Within r2SCAN, an O atom (bonded to 1 Ga and 2 Zn; to 2 Ga and 2 Zn without the defect; 2.01 Å from the defect) at an O vacancy (charge +2; the missing O was bonded to 3 Zn; nearest metals Zn at 2.1 Å, Zn at 2.7 Å, Zn at 2.7 Å, Ga at 3.2 Å and Zn at 3.3 Å) in amorphous gallium zinc oxide with an atomic Ga:Zn ratio of 1:2 (remark: such values missed their lab check; a learned potential made the glass; includes a lasting rearrangement of the glass) is found to have a NQCC C_Q for ¹⁷O of 5.51 MHz and a η_Q of 0.33. An ordered monolayer of the phosphonic acid C10H6F17O3P (R-PO(OH)2 → RPO3H* + ½ H2, R = 1H,1H,2H,2H-perfluorodecyl) on unmodified iridium (111) (surface density 3.14 molecules per nm², 2 in each cell) was studied in r2SCAN+rVV10 on rev-vdW-DF2 geometries (remark: not checked against measurements), where its bare-surface work function Φ_0 equals 5.64 eV.